{"compound": "Sc4Ru3Pd", "space_group": "P4/mmm", "method": "r²SCAN-L", "density of states within about 0.4 eV of the Fermi level [states/eV per atom]": 0.570}
{"compound": "Lu3Ru2Ge3", "space_group": "Cmcm", "method": "HSE06", "remark": "doubtful: it includes the strain energy of another functional's geometry", "formation energy [eV/atom]": -0.9}
{"compound": "Mn6FeCo", "space_group": "P4/mmm", "system": "cobalt-site ruthenium, substitution level 1/4", "method": "r²SCAN", "remark": "doubtful", "density of states within about 0.4 eV of the Fermi level [states/eV per atom]": 1.168, "spin polarisation near the Fermi level [%]": 5.59, "net spin moment of the cell [μB]": 85.1, "largest spin moment on one atom [μB]": 2.891}
{"compound": "Zr2PdGe2", "space_group": "C2/m", "method": "rev-vdW-DF2", "density of states within about 0.4 eV of the Fermi level [states/eV per atom]": 0.490}
{"compound": "Zr4Al", "space_group": "I4/m", "method": "LDA", "remark": "doubtful: it includes the strain energy of another functional's geometry", "formation energy [eV/atom]": -0.2}
{"compound": "Co6PdNi(11-20) surface", "space_group": "P3m1", "system": "6.3 Å thin film", "method": "HSEsol", "computed band gap [eV]": 0.0}
{"compound": "Y3PtAl3Ge2(10-10) surface", "space_group": "P-62m", "system": "12.0 Å thin film", "method": "HISS+SOC", "density of states within about 0.2 eV of the Fermi level [states/eV per atom]": 0.147}
{"compound": "chalcopyrite CdSiAs2", "space_group": "I-42d", "system": "Mn substituting for Cd, 1 in 8", "method": "r²SCAN", "computed widest gap near the Fermi level [eV]": 1.073, "computed gap between filled and empty levels [eV]": 1.073, "experiment": "undoped CdSiAs2 (I-42d): band gap 1.52 eV"}